Task: estimate the vdW-DF-cx result for AlGaIn2O6 (space group No. 146).
Answer: orientationally averaged effective hole mass (harmonic average) 1.665 m_0